Simulation summary

Within DFT (r2SCAN), SrCu2SiS4 (I-42m, #121) is found to have a distance to the next valence band of 0.74 eV.

Cs2CdBiH (P21/m) was studied in r2SCAN+rVV10, where its energy of formation equals -0.39 eV per atom.

Within r2SCAN+U, Ca8Zn3CoSi8O28 (P-4, #81) is found to have a bulk modulus of 99 GPa.

Within DFT (r2SCAN), the yttrium cobalt silicide YCoSi2 (P2_1/m, #11) is found to have a net moment of 0.15 μB per atom.

Ba2FeSbO6 (Fm-3m, #225) was studied in r2SCAN+U, where its field gradient Vzz (Ba) equals -0.059 ×10²¹ V/m², its field gradient's asymmetry (Ba) equals 0.00, its quadrupole coupling size (Ba) equals 0.339 MHz, its highest NQR line (Ba) equals 0.170 MHz, its field gradient Vzz (Fe) equals -0.069 ×10²¹ V/m² and its field gradient's asymmetry (Fe) equals 0.00.

Within r2SCAN+rVV10, the potassium lead antimonide KPbSb (P6_3mc, #186) is found to have a nearest neighbours (Pb–Sb) of 2.99 Å and a nearest neighbours (K–Sb) of 3.47 Å.

Within DFT (r2SCAN), the yttrium silver fluoride Y2AgF7 (R-3m, #166) is found to have a distance to the next valence band of 0.00 eV.

the strontium calcium telluride SrCa2Te3 (Immm, #71) was studied in r2SCAN+rVV10, where its calculated least direct gap equals 2.63 eV and its calculated band gap with spin-orbit coupling equals 1.67 eV.